PBEsol+D3(BJ) gives AlGa7C6 (Pm) (remark: doubtful: it includes the strain energy of another functional's geometry) an Al$_4$C$_3$–Ga$_4$C$_3$ mixing energy (R$\bar{3}$m endmembers as reference) of 5.784 meV/atom.